Relaxed structures from a DFT study of the step N-H* + Mo(NtBu)2(NMe2)2 → N-Mo(NtBu)2(NMe2)* + HNMe2 on β-Si3N4(0001) with 6.0 NH2 and 6.0 NH per nm²

They can include metastable forms, forms that only their symmetry keeps from distorting, and reference structures, such as a clean host or a free molecule. Many lattices were held, and may come from another functional. Learned potentials proposed many of the starting structures, and made any amorphous part.

A slab (10 C, 68 H, 1 Mo, 72 N and 45 Si atoms), relaxed in r2SCAN+rVV10 with the first 60 atoms held:
196
Lattice="13.1581 0 0 -6.5791 11.3953 0 0 0 24" pbc="T T F"
H 10.907 0.976 4.75
H 6.859 1.361 4.75
H 1.971 1.461 4.75
H 4.328 4.775 4.75
H 0.28 5.159 4.75
H 8.55 5.26 4.75
H -2.251 8.573 4.75
H 6.859 8.958 4.75
H 1.971 9.058 4.75
H 4.546 1.866 5.11
H -0.657 2.727 5.11
H 9.269 3.005 5.109
H -2.033 5.664 5.11
H 5.922 6.525 5.11
H 2.689 6.803 5.109
H 4.546 9.463 5.11
H -0.657 10.323 5.11
H -3.89 10.602 5.109
N 8.772 0 5.947
Si 10.487 0.212 5.947
Si 7.731 1.379 5.947
Si 1.52 2.207 5.947
N -0.203 2.392 5.947
N 4.609 2.426 5.947
N 8.752 2.779 5.947
N 2.193 3.798 5.947
Si 3.908 4.011 5.947
Si 1.152 5.177 5.947
Si 8.099 6.006 5.947
N -1.97 6.225 5.947
N 6.376 6.191 5.947
N 2.173 6.577 5.947
N -4.386 7.597 5.947
Si -2.672 7.809 5.947
Si 7.731 8.975 5.947
Si 1.52 9.804 5.947
N -0.203 9.989 5.947
N 4.609 10.023 5.947
N -4.406 10.375 5.947
N 4.386 0 7.399
N 10.985 1.02 7.399
N 1.97 1.372 7.399
N 6.783 1.406 7.399
Si 5.059 1.591 7.399
Si -1.152 2.42 7.399
Si 9.251 3.586 7.399
N -2.193 3.799 7.399
N 4.406 4.818 7.399
N 0.203 5.205 7.399
N 8.549 5.171 7.399
Si -1.52 5.389 7.399
Si 5.427 6.218 7.399
Si 2.672 7.384 7.399
N 4.386 7.597 7.399
N -2.173 8.617 7.399
N 1.97 8.969 7.399
N 6.782 9.003 7.399
Si 5.059 9.188 7.399
Si -1.152 10.017 7.399
Si -3.908 11.183 7.399
Si 7.74 1.39 8.847
N -0.219 2.392 8.845
N 4.616 2.414 8.843
N 8.761 2.792 8.844
N -1.962 6.21 8.844
N 6.359 6.189 8.845
N 2.182 6.591 8.846
Si 7.739 8.986 8.849
N -0.218 9.987 8.842
N 4.617 10.009 8.846
N -4.399 10.389 8.843
Si 10.492 0.2 8.851
Si 1.505 2.208 8.852
N 2.192 3.799 8.881
Si 3.913 3.999 8.851
Si 1.159 5.189 8.85
Si 8.085 6.006 8.851
N -4.386 7.596 8.879
Si -2.665 7.796 8.85
Si 1.506 9.804 8.853
N 2.193 11.394 8.874
N 10.989 1.001 10.305
N 1.954 1.377 10.305
N 6.795 1.421 10.293
Si 5.078 1.587 10.303
Si -1.163 2.404 10.308
Si 9.244 3.6 10.308
N 4.409 4.802 10.306
N 0.216 5.218 10.304
N 8.533 5.175 10.306
Si -1.505 5.383 10.306
Si 5.417 6.205 10.307
Si 2.666 7.401 10.308
N -2.168 8.6 10.303
N 1.95 8.971 10.31
N 6.795 9.013 10.303
Si 5.075 9.183 10.307
Si -1.164 10.006 10.301
Si -3.909 11.2 10.302
N 4.387 0.001 10.392
N 10.964 3.796 10.402
N 4.386 7.596 10.405
N -0.159 2.405 11.69
N 4.574 2.452 11.687
N 8.739 2.731 11.691
N 6.422 6.217 11.69
N -2.016 6.251 11.687
N 2.178 6.517 11.695
N -0.163 10.017 11.681
N 4.572 10.054 11.69
N -4.4 10.324 11.683
Si 10.476 0.23 11.771
Si 7.719 1.361 11.756
Si 1.536 2.202 11.77
Si 3.899 4.017 11.765
Si 1.143 5.151 11.766
Si 8.119 6.009 11.768
Si -2.678 7.825 11.766
Si 7.73 8.963 11.759
Si 1.529 9.822 11.769
N 8.773 0.004 11.896
N 2.194 3.792 11.931
N -4.383 7.598 11.927
H 4.175 1.817 12.379
H 9.497 2.673 12.374
H -0.508 3.069 12.382
H -2.444 5.618 12.365
H 2.956 6.431 12.353
H 6.088 6.903 12.368
H 4.229 9.424 12.413
H -3.641 10.276 12.365
H -0.508 10.691 12.367
H 1.738 7.976 13.095
N 10.876 1.117 13.194
N 6.732 1.235 13.16
N 2.101 1.374 13.178
N 4.334 4.924 13.176
N 0.132 5.079 13.163
N 8.683 5.18 13.176
N -2.239 8.725 13.176
N 6.742 8.89 13.175
N 1.972 8.968 13.207
H 1.788 0.422 13.312
H 8.383 4.224 13.31
H 5.318 5.127 13.297
H -0.547 5.818 13.284
H -1.256 8.922 13.319
H 6.076 9.633 13.341
H 11.849 1.3 13.396
H 6.104 1.985 13.409
H 7.228 0.846 13.953
H 10.355 0.821 14.014
H 2.029 1.911 14.033
H 3.927 4.561 14.029
H 0.608 4.858 14.026
H 8.631 5.714 14.033
H -2.669 8.389 14.028
H 7.274 8.684 14.011
H 3.931 7.042 15.001
H 5.621 7.514 15.125
Mo 2.351 9.423 15.089
H 8.086 2.347 15.214
H -0.716 6.971 15.294
N 4.248 9.07 15.475
N 2.105 11.122 15.53
C 4.626 7.671 15.564
H 6.141 0.717 15.736
H 6.199 9.789 15.786
H 1.445 5.717 15.869
H 4.905 10.984 16.008
H 9.614 2.175 16.089
N 1.415 8.334 16.082
C 8.529 2.066 16.173
C 5.177 9.94 16.163
C -0.761 7.335 16.324
H -1.24 8.318 16.319
C 8.166 0.624 16.553
H 4.643 7.323 16.611
C 6.647 0.461 16.67
H 8.171 2.761 16.939
C 1.334 6.068 16.899
H -1.372 6.646 16.916
C 0.652 7.443 16.91
H -0.173 10.818 16.911
H 5.197 9.739 17.248
H 2.33 6.136 17.344
H 6.256 1.107 17.463
H 0.744 5.338 17.461
H 9.906 0.373 17.828
C 8.819 0.272 17.895
H 2.005 10.636 18.167
C 0.591 7.98 18.343
H 0.098 8.954 18.366
H 8.457 0.939 18.685
H 1.599 8.093 18.749
H 0.031 7.293 18.985

A slab (10 C, 68 H, 1 Mo, 72 N and 45 Si atoms), relaxed in rev-vdW-DF2 with the first 60 atoms held:
196
Lattice="13.1581 0 0 -6.5791 11.3953 0 0 0 24" pbc="T T F"
H 10.907 0.976 4.75
H 6.859 1.361 4.75
H 1.971 1.461 4.75
H 4.328 4.775 4.75
H 0.28 5.159 4.75
H 8.55 5.26 4.75
H -2.251 8.573 4.75
H 6.859 8.958 4.75
H 1.971 9.058 4.75
H 4.546 1.866 5.11
H -0.657 2.727 5.11
H 9.269 3.005 5.109
H -2.033 5.664 5.11
H 5.922 6.525 5.11
H 2.689 6.803 5.109
H 4.546 9.463 5.11
H -0.657 10.323 5.11
H -3.89 10.602 5.109
N 8.772 0 5.947
Si 10.487 0.212 5.947
Si 7.731 1.379 5.947
Si 1.52 2.207 5.947
N -0.203 2.392 5.947
N 4.609 2.426 5.947
N 8.752 2.779 5.947
N 2.193 3.798 5.947
Si 3.908 4.011 5.947
Si 1.152 5.177 5.947
Si 8.099 6.006 5.947
N -1.97 6.225 5.947
N 6.376 6.191 5.947
N 2.173 6.577 5.947
N -4.386 7.597 5.947
Si -2.672 7.809 5.947
Si 7.731 8.975 5.947
Si 1.52 9.804 5.947
N -0.203 9.989 5.947
N 4.609 10.023 5.947
N -4.406 10.375 5.947
N 4.386 0 7.399
N 10.985 1.02 7.399
N 1.97 1.372 7.399
N 6.783 1.406 7.399
Si 5.059 1.591 7.399
Si -1.152 2.42 7.399
Si 9.251 3.586 7.399
N -2.193 3.799 7.399
N 4.406 4.818 7.399
N 0.203 5.205 7.399
N 8.549 5.171 7.399
Si -1.52 5.389 7.399
Si 5.427 6.218 7.399
Si 2.672 7.384 7.399
N 4.386 7.597 7.399
N -2.173 8.617 7.399
N 1.97 8.969 7.399
N 6.782 9.003 7.399
Si 5.059 9.188 7.399
Si -1.152 10.017 7.399
Si -3.908 11.183 7.399
Si 10.495 0.206 8.867
Si 7.734 1.388 8.863
Si 1.51 2.203 8.867
N -0.219 2.394 8.858
N 4.613 2.414 8.855
N 8.763 2.791 8.857
N 2.192 3.8 8.899
Si 3.915 4.005 8.866
Si 1.152 5.189 8.867
Si 8.09 6.001 8.867
N -1.964 6.21 8.857
N 6.36 6.192 8.858
N 2.183 6.59 8.859
N -4.386 7.597 8.898
Si -2.662 7.803 8.867
Si 7.732 8.986 8.865
Si 1.511 9.798 8.87
N -0.217 9.988 8.855
N 4.614 10.008 8.858
N -4.398 10.388 8.856
N 2.193 11.393 8.892
N 10.996 0.999 10.334
N 1.95 1.373 10.334
N 6.793 1.427 10.321
Si 5.07 1.593 10.328
Si -1.154 2.407 10.334
Si 9.242 3.591 10.334
N 4.414 4.8 10.335
N 0.214 5.224 10.334
N 8.529 5.172 10.334
Si -1.513 5.39 10.333
Si 5.426 6.208 10.333
Si 2.663 7.392 10.336
N -2.163 8.599 10.332
N 1.945 8.968 10.342
N 6.793 9.02 10.331
Si 5.068 9.19 10.332
Si -1.154 10.008 10.328
Si -3.912 11.191 10.328
N 4.387 0.001 10.414
N 10.964 3.796 10.425
N 4.385 7.596 10.43
N -0.164 2.41 11.738
N 4.572 2.445 11.735
N 8.743 2.736 11.74
N -2.016 6.245 11.736
N 6.418 6.22 11.738
N 2.183 6.521 11.747
N -0.168 10.021 11.731
N 4.567 10.047 11.738
N -4.395 10.327 11.731
Si 10.48 0.237 11.814
Si 7.709 1.364 11.799
Si 1.538 2.195 11.814
Si 3.904 4.022 11.809
Si 1.134 5.153 11.81
Si 8.122 6.001 11.812
Si -2.673 7.832 11.81
Si 7.722 8.965 11.802
Si 1.532 9.816 11.817
N 8.773 0.006 11.943
N 2.194 3.793 11.979
N -4.383 7.598 11.975
H 4.143 1.802 12.417
H 9.523 2.654 12.412
H -0.504 3.104 12.422
H -2.472 5.606 12.406
H 2.981 6.411 12.395
H 6.092 6.938 12.406
H 4.183 9.405 12.444
H -3.614 10.255 12.404
H -0.504 10.729 12.403
H 1.775 7.955 13.137
N 10.874 1.142 13.243
N 6.71 1.222 13.207
N 2.123 1.365 13.23
N 4.333 4.946 13.227
N 0.113 5.062 13.215
N 8.705 5.172 13.228
N -2.242 8.752 13.225
N 6.72 8.877 13.221
H 5.325 5.163 13.34
H -0.579 5.804 13.333
N 1.991 8.961 13.264
H 1.821 0.399 13.358
H 11.854 1.34 13.44
H 8.413 4.203 13.359
H -1.253 8.967 13.361
H 6.038 9.62 13.377
H 6.062 1.97 13.451
H 7.214 0.839 14.01
H 10.357 0.828 14.071
H 2.034 1.905 14.092
H 3.933 4.567 14.088
H 0.609 4.861 14.084
H 8.638 5.711 14.092
H -2.669 8.405 14.086
H 7.258 8.683 14.068
H 3.966 7.018 15.123
Mo 2.346 9.413 15.162
H 8.048 2.359 15.279
H 5.658 7.521 15.282
H -0.752 6.953 15.373
N 4.245 9.066 15.584
N 2.089 11.118 15.613
C 4.643 7.669 15.698
H 6.112 0.698 15.817
H 1.423 5.673 15.936
H 6.2 9.82 15.872
H 9.598 2.194 16.142
N 1.406 8.303 16.145
H 4.881 11.008 16.089
C 8.506 2.079 16.24
C 5.169 9.962 16.256
C -0.782 7.315 16.413
H -1.263 8.307 16.418
C 8.151 0.632 16.633
C 6.627 0.464 16.761
H 4.644 7.332 16.758
H 8.151 2.781 17.013
C 1.317 6.031 16.972
H -1.395 6.621 17.013
C 0.643 7.416 16.985
H -0.192 10.818 17.029
H 2.322 6.09 17.418
H 5.2 9.773 17.352
H 6.234 1.131 17.546
H 0.72 5.3 17.542
H 9.91 0.416 17.911
C 8.817 0.298 17.98
H 2.018 10.653 18.267
C 0.598 7.956 18.424
H 0.104 8.94 18.454
H 8.445 0.971 18.771
H 1.619 8.066 18.824
H 0.038 7.266 19.078

A slab (10 C, 68 H, 1 Mo, 72 N and 45 Si atoms), relaxed in PBEsol with the first 60 atoms held:
196
Lattice="13.1581 0 0 -6.5791 11.3953 0 0 0 24" pbc="T T F"
H 10.907 0.976 4.75
H 6.859 1.361 4.75
H 1.971 1.461 4.75
H 4.328 4.775 4.75
H 0.28 5.159 4.75
H 8.55 5.26 4.75
H -2.251 8.573 4.75
H 6.859 8.958 4.75
H 1.971 9.058 4.75
H 4.546 1.866 5.11
H -0.657 2.727 5.11
H 9.269 3.005 5.109
H -2.033 5.664 5.11
H 5.922 6.525 5.11
H 2.689 6.803 5.109
H 4.546 9.463 5.11
H -0.657 10.323 5.11
H -3.89 10.602 5.109
N 8.772 0 5.947
Si 10.487 0.212 5.947
Si 7.731 1.379 5.947
Si 1.52 2.207 5.947
N -0.203 2.392 5.947
N 4.609 2.426 5.947
N 8.752 2.779 5.947
N 2.193 3.798 5.947
Si 3.908 4.011 5.947
Si 1.152 5.177 5.947
Si 8.099 6.006 5.947
N -1.97 6.225 5.947
N 6.376 6.191 5.947
N 2.173 6.577 5.947
N -4.386 7.597 5.947
Si -2.672 7.809 5.947
Si 7.731 8.975 5.947
Si 1.52 9.804 5.947
N -0.203 9.989 5.947
N 4.609 10.023 5.947
N -4.406 10.375 5.947
N 4.386 0 7.399
N 10.985 1.02 7.399
N 1.97 1.372 7.399
N 6.783 1.406 7.399
Si 5.059 1.591 7.399
Si -1.152 2.42 7.399
Si 9.251 3.586 7.399
N -2.193 3.799 7.399
N 4.406 4.818 7.399
N 0.203 5.205 7.399
N 8.549 5.171 7.399
Si -1.52 5.389 7.399
Si 5.427 6.218 7.399
Si 2.672 7.384 7.399
N 4.386 7.597 7.399
N -2.173 8.617 7.399
N 1.97 8.969 7.399
N 6.782 9.003 7.399
Si 5.059 9.188 7.399
Si -1.152 10.017 7.399
Si -3.908 11.183 7.399
N 4.609 2.415 8.85
N 8.764 2.786 8.85
N -0.214 9.99 8.849
N -4.396 10.384 8.85
Si 10.493 0.207 8.86
Si 7.733 1.387 8.857
Si 1.511 2.204 8.861
N -0.216 2.397 8.852
N 2.192 3.8 8.898
Si 3.914 4.006 8.86
Si 1.152 5.188 8.861
Si 8.091 6.002 8.86
N -1.968 6.211 8.851
N 6.363 6.195 8.851
N 2.184 6.587 8.854
N -4.386 7.597 8.897
Si -2.663 7.803 8.86
Si 7.733 8.985 8.859
Si 1.512 9.798 8.865
N 4.61 10.009 8.851
N 2.193 11.394 8.892
N 11.006 1.001 10.319
N 1.948 1.365 10.32
N 6.786 1.434 10.309
Si 5.064 1.595 10.321
Si -1.15 2.413 10.326
Si 9.246 3.585 10.323
N 4.422 4.805 10.32
N 0.208 5.232 10.321
N 8.526 5.162 10.319
Si -1.519 5.39 10.323
Si 5.428 6.215 10.323
Si 2.665 7.388 10.328
N -2.155 8.601 10.318
N 1.944 8.961 10.332
N 6.787 9.026 10.317
Si 5.062 9.19 10.321
Si -1.15 10.013 10.32
Si -3.908 11.186 10.32
N 4.388 0.001 10.408
N 10.965 3.796 10.415
N 4.385 7.597 10.419
N -0.16 2.43 11.729
N 4.554 2.443 11.726
N 8.76 2.72 11.726
N -2.039 6.238 11.724
N 6.422 6.241 11.726
N 2.192 6.518 11.741
N -0.163 10.037 11.722
N 4.551 10.043 11.725
N -4.381 10.313 11.722
Si 10.475 0.239 11.788
Si 7.712 1.359 11.776
Si 1.542 2.202 11.789
Si 3.899 4.027 11.785
Si 1.135 5.155 11.79
Si 8.124 6.004 11.786
Si -2.679 7.832 11.786
Si 7.722 8.96 11.779
Si 1.536 9.814 11.803
N 8.772 0.005 11.928
N 2.193 3.798 11.962
N -4.385 7.598 11.959
H 4.039 1.807 12.367
H 9.572 2.568 12.359
H -0.453 3.193 12.371
H -2.576 5.606 12.352
H 3.015 6.348 12.356
H 6.141 7.018 12.356
H 4.081 9.404 12.387
H -3.567 10.166 12.354
H -0.453 10.814 12.351
H 1.861 7.937 13.058
H 1.922 0.347 13.193
N 6.688 1.211 13.157
N 10.872 1.175 13.185
N 2.154 1.346 13.166
H 8.501 4.147 13.194
N 4.34 4.985 13.165
N 0.078 5.056 13.157
N 8.73 5.146 13.162
H 5.326 5.272 13.181
H -0.675 5.754 13.171
N -2.236 8.784 13.164
N 6.69 8.865 13.168
N 2.021 8.953 13.232
H -1.252 9.073 13.199
H 5.957 9.578 13.242
H 11.85 1.443 13.313
H 5.973 1.92 13.327
H 7.166 0.867 13.994
H 10.411 0.853 14.043
H 7.201 8.748 14.045
H 2.009 1.808 14.064
H 4.033 4.598 14.059
H 0.537 4.951 14.062
H 8.611 5.61 14.062
H -2.565 8.425 14.061
Mo 2.342 9.373 15.137
H 3.945 6.991 15.195
H 5.634 7.533 15.205
H 8.038 2.293 15.251
H -0.779 6.917 15.397
N 4.221 9.048 15.594
N 2.069 11.062 15.602
C 4.651 7.671 15.701
H 6.104 0.653 15.781
H 6.159 9.868 15.755
H 1.359 5.615 15.964
H 9.581 2.132 16.134
N 1.403 8.258 16.105
H 4.814 11.001 16.086
C 8.487 2.014 16.219
C 5.15 9.961 16.212
C -0.787 7.304 16.43
H -1.259 8.301 16.421
C 8.131 0.576 16.61
C 6.613 0.412 16.729
H 4.746 7.355 16.764
H 8.123 2.719 16.987
C 1.296 6.018 16.989
C 0.643 7.405 16.972
H -0.209 10.764 16.989
H -1.394 6.63 17.058
H 5.266 9.755 17.3
H 2.319 6.08 17.396
H 6.217 1.077 17.516
H 0.71 5.318 17.609
H 9.881 0.345 17.889
C 8.784 0.245 17.956
H 1.969 10.604 18.249
C 0.622 7.977 18.392
H 0.145 8.971 18.403
H 8.421 0.931 18.741
H 1.649 8.079 18.781
H 0.056 7.313 19.069
